Compound, Symmetry, System, Method, E_vac − EF [eV]
Ti2Mo2C3, C2/m, (31-1) slab, r2SCAN, 4.0
Ta2Co, I4/mcm, "(332) surface, no spin", r2SCAN, 4.3
AcIr2In2, P4/nmm, (101) surface, r2SCAN+rVV10, 3.2
Hf5Ge3, I4/mcm, (111) slab, r2SCAN, 4.1
V3S, I-42m, (110) slab, r2SCAN, 3.5
SrGa2Al2, I4/mmm, (110) slab, r2SCAN, 3.7
L12 trinickel silicide, -, "(110) slab, spin-restricted", r2SCAN, 4.8
Eu2RhH6, Fm-3m, (331) slab, r2SCAN, 2.5